Calculated properties

According to r2SCAN-D4//ωB97X-D3(BJ), gas-phase HCl activation by Mo(CH₂CHCHCH₂)₂ through oxidative addition to yield MoH(CH₂CHCHCH₂)₂Cl (remark: the same calculation in ωB97M-V missed its lab check on transition metals' reaction enthalpies; a species has a lower, rearranged form) has a 298 K reaction enthalpy of -174.6 kJ/mol.
At the HSE06 level, a Ge dangling bond bonded to two Si atoms and one Ge atom near the interface between SiO₂ and fully relaxed Si₀.₂₅Ge₀.₇₅(001) (0.9 Å into the Si0.25Ge0.75 from interface 1, total charge 0, reaction: Ge-H + H2O → Ge-OH + H2) (remark: one path at one site in one model; not checked against measurements) shows a saddle-point energy measured from the neutral passivated site and a gas-phase H₂O molecule at infinite separation of 1.85 eV.
At the HSE06 on r2SCAN geometries level, an O atom (bonded to 1 In and 2 Ga; to 1 In, 1 Ga and 1 Zn without the defect; 3.20 Å from the defect) at interstitial H (charge +1; as a hydroxyl; nearest metals Ga at 2.5 Å, In at 2.6 Å, Zn at 2.7 Å, In at 2.8 Å and Ga at 2.8 Å) in a-InGaZnO (In:Ga:Zn = 2:3:1) (remark: such values missed their lab check; a learned potential made the glass) shows a ¹⁷O NMR quadrupolar coupling parameter C_Q of 3.92 MHz.
According to PBEsol, a single Sb atom adsorbed on Ti(0001) (remark: the program warned about an electronic state) has a nearest-neighbor Ti distance at the saddle point of the minimum-barrier hop of 2.66 Å, a zTS − z_top(clean) for the lowest-barrier hop of 2.12 Å and an adatom spin moment magnitude (Hirshfeld) at the lowest-barrier hopping saddle point of 0.01 μB.
According to r2SCAN+rVV10, the Ru(0001)/ZrO₂(100)/Ru(0001) heterostructure in short circuit with ZrO₂ in the P42/nmc phase (8 cation planes thick, clamped to the polar phase's lattice, pseudocubic indices, fourfold axis in the plane along the polar phase's long axis, hcp Ru strained to fit the film, abrupt single-domain model) (remark: not checked against measurements; the electrode is strained by up to 5.5%; the film's middle turned polar) has an E − E_polar for the same capacitor stack of 41 meV per formula unit.
According to HSE06-D3(BJ)//r2SCAN+rVV10 with a ωB97M-V cluster correction, the reaction O-InMe2* + glycol → O-InMe(OCH2CH2OH)* + CH4 (co-reactant's ligand exchange; following O-H* + InMe3 → O-InMe2* + CH4; the grafted In is bonded to one O and one OH of the surface) on SiO₂(101) (α-cristobalite, 4.9 single silanols/nm²) (1.63 nm² supercell) (remark: not checked against measurements) has an energy of reaction ΔEr (reactants and products both separated) of -0.88 eV, a net energy change for adsorption plus surface reaction, starting from separated reactants and excluding product desorption of -1.08 eV and a desorption energy E_des of the gaseous product of 0.20 eV.
At the non-spin-polarized r2SCAN+rVV10//rev-vdW-DF2 in VASP level, the surface reaction SiHSi_ads → SiH_ads + Si_ads on single-crystal Rh(100) (remark: the same calculation in rev-vdW-DF2 missed its lab check; these minima needn't be the lowest) shows an activation barrier of the forward step, referenced to the local minimum just before the saddle point of 1.149 eV and a reverse activation energy relative to the adjacent product-side local minimum of 1.284 eV.
At the r2SCAN+rVV10 level, a C atom (in C2H6N; bonded to 3 H and N; one of 2 alike) of reacted SiH(NMe2)3 (split into C4H13N2Si (on Hf and O) and C2H6N (on Hf)) on bare monoclinic-phase HfO₂ (001) substrate (surface coverage 0.95 nm⁻²) (remark: the surface is metastable, as it has a lower form; other products may be lower) shows a smallest bond length d(C–H) of 1.09 Å, a distance from C to its farthest bonded H neighbor of 1.10 Å, a C-N bond distance of 1.45 Å and a height above the topmost non-hydrogen atom of the adsorbate-free surface of 2.1 Å.
According to r2SCAN molecular dynamics, a lattice Sb atom given an initial recoil energy in cubic GaSb (gallium antimonide) in F-43m (primary knock-on atom with 4 bonds to Ga, given 15.7 eV of kinetic energy roughly 3° from [110], 33° from head-on with a bonded neighbor, aimed 0.2 Å wide of the Sb atom 4.3 Å ahead, one 144-atom simulation at 0 K) has a distance between the recoiling atom and its original site 76.39 fs into the recoil of 2.49 Å, a distance between the recoiling atom and its original site 117.43 fs into the recoil of 2.89 Å, a distance between the recoiling atom and its original site 174.83 fs into the recoil of 3.08 Å, a distance between the recoiling atom and its original site 257.33 fs into the recoil of 2.96 Å, a distance between the recoiling atom and its original site 384.83 fs into the recoil of 1.86 Å and a distance between the recoiling atom and its original site 579.79 fs into the recoil of 1.28 Å.
According to LAK on r2SCAN geometries, an O atom (bonded to 4 In at 2.16 to 2.39 Å) in amorphous In-Zn-O with In:Zn = 5:1 (defect-free, melt-quenched sample 4) (remark: such values missed their lab check; a learned potential made the glass) has a ¹⁷O NMR quadrupolar coupling parameter C_Q of 2.42 MHz.
According to HSE06 on r2SCAN geometries, a Ga atom (bonded to 4 O; 2.90 Å from the defect) at an O vacancy holding two H (charge 0; as two H on metals; the missing O was bonded to 1 In and 2 Zn; nearest metals Zn at 2.0 Å, In at 2.0 Å, Zn at 2.3 Å, In at 3.2 Å and Ga at 3.5 Å) in a-InGaZnO (In:Ga:Zn = 3:1:2) (remark: such values missed their lab check; a learned potential made the glass) has a nuclear quadrupole coupling constant C_Q of ⁷¹Ga of 12.5 MHz.
At the r2SCAN on HSE06 geometries level, substitutional Fe on the Hf site (FeHf) in tetragonal HfSiO₄ (hafnium silicate) in I4₁/amd (charge +1, spin 7/2, about C1 symmetry, nucleus: Fe with 6 O at 1.98 to 2.18 Å, part of the defect and with the most spin) shows a Voronoi atomic spin population ρ of 4.236 electrons.
At the HSE06 + one-dimensional multiphonon theory level, As on Ga's site in zinc-blende GaP in F-43m (net spin 0 μB at charge +2 and 1 μB at charge +1) (remark: the same atoms are lower as another defect; other routes probably dominate; depends on where the coupling is taken; such values missed their lab check badly, and real capture can be far faster) shows a direct MPE hole capture cross section at room temperature (initial charge +1) of 6.6e-22 cm², a direct MPE hole capture cross section at 150 K (initial charge +1) of 2e-23 cm², a direct MPE hole capture cross section at 450 K (initial charge +1) of 7.3e-21 cm², a hole trapping coefficient at room temperature via direct multiphonon emission, trap charge state +1 prior to capture of 9.5e-15 cm³/s and a thermal activation energy of σp near 300 K, hole capture by the defect in charge state +1 of 0.15 eV.
According to rev-vdW-DF2, the band of the Mo-O stretch of O bonded to Mo and W (mixed with the W-O stretch of O bonded to Mo and W; one mode per cell) at the reacting site after the step MoO2Cl2 → MoO2Cl* + Cl* on clean (110) surface of tungsten (cell area 1.1 nm²) (remark: such values missed their lab check in r2SCAN+rVV10; the product may have lower forms) has a harm. freq. of 634 1/cm.
According to harmonic transition-state theory on RPBE//rev-vdW-DF2, the reaction Ru(C2H5)Cp(CO)2* → Ru(CH3CH)Cp(CO)2* + H* on Ru(10-15) precovered with 11.8 H per nm² (surface cell area 1.69 nm²) (remark: may be too fast, as any rise to the separated fragments isn't counted; the reactant is unbound in this method, so this means little) has a log10(k1/s⁻¹), forward step, T = 200 °C of 13.0, a log10(k1/s⁻¹), forward step, T = 300 °C of 13.1 and a log10(k1/s⁻¹), forward step, T = 400 °C of 13.1.
At the HSE06 level, a Ta–Sr defect pair (TaZr–SrZr) in monoclinic zirconia in P2₁/c (charge 0, spin 1/2, about C1 symmetry, nucleus: Sr with 7 O at 2.33 to 2.47 Å, part of the defect, 2.38 Å from the atom with the most spin) (remark: this charge is never the stable one; the isotropic part lacks core polarization) shows a ⁸⁷Sr principal hyperfine coupling constant of smallest magnitude of -11.1 MHz, an intermediate-magnitude principal value of the ⁸⁷Sr hyperfine tensor of -11.1 MHz and a ⁸⁷Sr principal hyperfine coupling constant of largest magnitude of -26.4 MHz.
At the HSE06-D3(BJ)//r2SCAN+rVV10 level, the reaction GeCl2(g) + H* → GeHCl2* (insertion in a surface bond) at a surface Sn atom next to Ge on Ge(001)-(2×1)-H surface (2.56 nm² surface cell) (remark: not checked against measurements) shows an Ea from the adsorbed state of 1.03 eV, an energy of the transition state above the separated reactants of 0.09 eV, a reverse barrier of 1.56 eV and an overall reaction barrier, maximum energy rise from any state to a subsequent state of 1.03 eV.
At the BEEF-vdW on rescaled rev-vdW-DF2 geometries level, subsurface F (interstitial) at stepped Ir(211) (weakest-bound F at 9.6 atoms/nm² (7/cell), most stable site at 2.15–4.3 Å depth, others still adsorbed) (remark: the same calculation in rev-vdW-DF2 missed its lab check on pure metals) shows a ΔE relative to on-surface F of 5.84 eV.
At the harmonic transition-state theory on RPBE//rev-vdW-DF2 level, the reaction CoCp(CO)2* → Co(cyclo[CCHCHCHCH])(CO)2* + H* on Co/Si-terminated CoSi(100) precovered with 5.1 CH3 per nm² (surface cell area 1.56 nm²) (remark: may be too fast, as any rise to the separated fragments isn't counted) shows a common logarithm of the reaction probability per surface collision from the gas phase at 300 °C, layer blocking not included of -11.6.
According to PBEsol, a 3-atom Zn cluster on bare rutile TiO2(110) (lowest form found, unreacted with the surface) (remark: the same calculation in r2SCAN+rVV10 missed its lab check; depends on the slab's thickness; the flat form isn't level) has an average adatom–adatom binding energy per atom of the cluster, isolated-adatom reference (positive = attractive) of 0.71 eV, a detachment energy of one atom to an isolated adatom of 1.08 eV, an E/atom above the bulk metal of 0.62 eV and an Eb/n relative to isolated gas-phase atoms (positive = bound) of 0.97 eV.
According to PBEsol on r2SCAN+rVV10 geometries, a free-standing (100) film of 6 cation layers cut from non-polar orthorhombic (Pbcn) Hf0.5Zr0.5O2 (indexed on a 4.9 × 5.7 × 5.2 Å cell, Hf and Zr in alternate planes, with 1 × (O replaced by 2 F) on each face per 30 Å² cell) (remark: not checked against measurements) has a surface energy (mean of both faces, relative to the crystal and free HF and H2O at 0 K) of 0.43 J m-2, an excess energy over the bulk monoclinic (P21/c) polymorph and free HF and H₂O molecules at 0 K of 280.1 meV per cation, an energy of the uncleaved crystal above the bulk monoclinic phase (space group P21/c) of 146.2 meV per cation and a vacuum-level difference ΔE_vac between the two sides (absolute value) of 0.00 eV.
According to HSE06 on r2SCAN geometries, an O atom (bonded to 1 In, 2 Ga and 1 Zn; 3.01 Å from the defect) at an O vacancy holding one H (charge -1; as H on metal; the missing O was bonded to 1 In and 2 Ga; nearest metals Ga at 1.9 Å, Ga at 1.9 Å, Zn at 3.0 Å, Ga at 3.1 Å and Ga at 3.2 Å) in a-InGaZnO (In:Ga:Zn = 1:2:1) (remark: such values missed their lab check; a learned potential made the glass; it may ionize in a larger cell; metals trap two of the electrons, and in HSE06 such forms are almost never as stable as charge +1; includes a lasting rearrangement of the glass) has a ¹⁷O NMR quadrupolar coupling parameter C_Q of -2.56 MHz.
According to r2SCAN on HSE06 geometries, a Si–O defect pair (SiC–OC) in 4H-silicon carbide (4H polytype, charge +1, spin 1/2, on the hexagonal site of C and the quasi-cubic site of C, about Cs symmetry, nucleus: Si with 4 C at 1.86 to 1.90 Å, 3.1 Å from the atom with the most spin, mean of 2 alike) (remark: this charge is never the stable one) has a Voronoi atomic spin population ρ of 0.008 electrons.
At the HSE06 level, oxygen vacancy with incorporated fluorine near the interface between amorphous SiO₂ and the amorphous InGaZnO₄ beneath it (in the amorphous InGaZnO₄, 0.8 Å away from interface 1) (remark: one site in one model; a lower structure may be missing; not checked against measurements) shows a fluorine binding energy with respect to interstitial F 3.8 Å into amorphous SiO₂ (positive = bound), Fermi level at the valence-band maximum of amorphous InGaZnO₄ of 2.86 eV.
At the transition-state theory on HSE06-D3(BJ)//r2SCAN+rVV10 level, the reaction OH* + MeOH → OMe* + H2O (surface group's replacement) on amorphous InGaZnO₄ surface with 6.9 OH groups per square nanometer (1.16 nm² supercell) (remark: not checked against measurements; one patch of a glass that a learned potential made; the barrier may be largely the molecule's release from another site; the products lie above the transition state) shows a log_10 k(300 °C) for barrier crossing by the adsorbed reactant (k in s⁻¹) of 5.3 and a log_10 k(400 °C) for barrier crossing by the adsorbed reactant (k in s⁻¹) of 6.1.
According to RPBE on r2SCAN geometries, one impact of a neutral 25 eV Ar atom on Si(111), with one CH3 on each top Si atom (incident along the normal, on a line that passes 1.03 Å from H 2.3 Å above the top and 1.30 Å from H 2.3 Å above the top, slab at 0 K) (remark: not checked against measurements; a longer run might end differently; one trajectory, not a mean) has a lasting ΔE: relaxed slab with Ar and whatever it lost, at rest, minus pristine slab and free Ar of 6.86 eV.
At the r2SCAN+rVV10 level, the reaction Ca-O + NH3 → Ca-NH2 + H-O of one molecule with one Ca-O bond in vitreous CaMgSi₂O₆ (at one 2.38 Å bond picked for a low transition state, with the attacked Ca bonded to 5 O, and the leaving O to 1 Si and 3 Ca at angles of 112°, 118° and 136° to the bond, at the transition state) (remark: a learned potential made the glass; other bonds change too) shows an imaginary-mode wavenumber with the rest of the host held rigid of 393 1/cm, an interatomic distance from the attacked Ca center to the leaving-group O of 3.54 Å, a Ca···N separation of the attacked centre and the guest molecule's N of 2.30 Å, a d(N_molecule–H_transferred) of 2.18 Å and a distance d(O–H) between the leaving and transferred atoms of 0.97 Å.
At the HSE06 level, Hf on Ge's site next to N on O's site in α-quartz GeO2 in P3121 (in its lowest form at each charge) (remark: the supercell may bias an open shell's anisotropy; not checked against measurements) shows a ∂E^f/∂ε_biax, (001) plane, tensile ε > 0, q = +1, EF = VBM of -43 meV/%, a rate of change of the formation energy with uniaxial-stress tensile strain along [100], q = +1, Fermi energy at the valence band edge, lowest value over orientations of -71 meV/% and a max. dE_f/dε over orientations (uniaxial stress ∥ [100], tensile ε > 0, q = +1, EF = E_VBM) of 42 meV/%.
At the LAK on r2SCAN geometries level, a Zn atom (bonded to 4 O; 3.92 Å from the defect) at an O vacancy holding one H (charge +1; as H on metal; the missing O was bonded to 3 In; nearest metals In at 2.1 Å, In at 2.3 Å, In at 2.5 Å, In at 3.1 Å and In at 3.2 Å) in a-InGaZnO (In:Ga:Zn = 4:1:1) (remark: such values missed their lab check; a learned potential made the glass) shows an electric quadrupole interaction constant C_Q(⁶⁷Zn) of 21.7 MHz.
According to r2SCAN molecular dynamics, the recoil ejection of Si from the surface of rearranged form of bare β-Si3N4(0001) (kick 25° from the outward normal at a random open azimuth to the Si atom, which has 3 Si-N bonds to the surface and lies 0.66 Å below the highest atom, 1.50 nm² cell at 0 K, one trajectory after a recoil of 19.74 eV, the departing fragment being the kicked atoms with any ligands that hung on them, less any that have broken away) has a kinetic energy of the leaving fragment in the normal direction, t = 44.63 fs of 2.77 eV, a kinetic energy of the leaving fragment in the normal direction, t = 58.71 fs of 0.65 eV, a kinetic energy of the leaving fragment in the normal direction, t = 76.83 fs of 2.73 eV and a kinetic energy of the leaving fragment in the normal direction, t = 93.91 fs of 0.38 eV.
According to r2SCAN ΔSCF on r2SCAN+rVV10 geometries, an N atom (bonded to 2 C and Hf, and to Al of the surface; one of 2 alike) of adsorbed HfCp(NMe2)3 (with a ligand detached from its metal) on clean AlN(10-10) surface (surface coverage 0.59 nm⁻²) (remark: its lab check passed, but had no case like this; partly dissociated, with a bond stretched by over 18%; at best metastable, as a reacted form is lower) has a N 1s BE shift from the substrate signal of 2.62 eV, a N 1s initial-state shift vs. the substrate line of 2.12 eV and a final-state contribution to the N 1s core-level shift relative to the substrate peak of 0.50 eV.
At the transition-state theory with Eckart tunneling on ωB97M-V//ωB97X-D3(BJ) level, the gas-phase reaction SiHF₂N(CH₃)₂ + HF → SiF₃N(CH₃)₂ + H₂ (remark: this method missed its lab check on rates) shows a log₁₀ reaction probability per collision (100 °C, high-pressure limit) of -18.9, a log₁₀ reaction probability per collision (200 °C, high-pressure limit) of -16.0, a log₁₀ reaction probability per collision (300 °C, high-pressure limit) of -14.0 and a log₁₀ reaction probability per collision (400 °C, high-pressure limit) of -12.5.